Calculated properties

According to DFT (r2SCAN), a Zn_{Ga} center (site 1 of 3) in Ca₃Ga₅ [P2₁/m, monoclinic] (1 in 20) has a D(E) averaged from about 0.4 eV below to about 0.4 eV above E_F of 0.283 states/eV per atom.